DFT results

## Pd5InBi (space group P4/mmm)
r2SCAN meta-GGA results
cell volume per atom: 17.9 A^3/atom